Compound	Symmetry	System	measured	Theory	Result
tetragonal KMg<sub>3</sub>GeAs	P4/nmm	-	-	DFT-HSE06	theoretical smallest direct gap 1.18 eV
PbSn3Se4	Pm	temperature: 300	-	r2SCAN+rVV10	κ<sub>ph</sub> ∥ c (300 K, BTE, r2SCAN) 1.08 W/m·K
Cs2ScP2O6ClF2	P-3m1	-	-	DFT-r2SCAN	theoretical band gap 4.75 eV
tetragonal Hg<sub>2</sub>GeTe<sub>4</sub>	I-4	temperature: 600, bands: hse06, carriers: holes, doping: 19	-	AMSET without the carriers' screening of phonons (r2SCAN's bands fitted to HSE06's, with spin-orbit coupling)	AMSET hole drift mobility at T = 600 K 40 cm²/Vs; AMSET hole mobility along the second-best axis at 600 K 40 cm²/Vs; relative contribution of polar optical phonons to hole scattering in the pure crystal at 600 K 93 %; 1/τ<sub>POP</sub> (holes, pure crystal, 600 K) 89.9 per ps; hole mobility at p = 10¹⁹ cm⁻³ and 600 K (AMSET) 35 cm²/Vs; electrical conductivity σ computed with AMSET for 10¹⁹ cm⁻³ hole doping at 600 K 56 S/cm
hexagonal AcBeSi	P6<sub>3</sub>/mmc	-	-	DFT-r2SCAN	magnetic moment 0.20 Bohr magnetons per atom
monoclinic Ni<sub>5</sub>Al<sub>6</sub>O<sub>14</sub>	C2/m	-	-	DFT-r2SCAN	bulk modulus K 202 GPa
orthorhombic Hf<sub>3</sub>Se	Cmcm	-	-	DFT-r2SCAN	modulus of elasticity in shear 51 GPa; E 134 GPa
tetragonal LaSbTe	P4/nmm	-	-	r2SCAN+rVV10	electric field gradient V<sub>zz</sub> at the Sb site -47.01 10²¹ V/m²; EFG asymmetry parameter η at Sb 0.00; max ν<sub>NQR</sub>(¹²¹Sb) 185.2 MHz
monoclinic LaBeB<sub>3</sub>O<sub>7</sub>	Pc	-	-	DFT-r2SCAN	mass density 4.77 g/cm3; ΔE vs. competing phases -21 meV per atom; atomisation energy per atom 6.85 eV per atom
MgScZr2N4	P4/mmm	spin-orbit: if heavy	-	phonons alone in r2SCAN, at 300 K	ρ<sub>ph</sub>(300 K) 15.63 uOhm cm; electron MFP at room temperature (r²SCAN, incl. SOC correction if any) 12.8 nm
2H-SiC	P63mc	(10-10) surface	SiC (phase not stated): mean surface energy = 2.8 J/m² (ceramic)	DFT-r2SCAN	surface energy per unit area 2.60 J/m²
tetragonal NbAu<sub>4</sub>	I4/m	-	-	DFT-r2SCAN	V/N 17.5 A^3/atom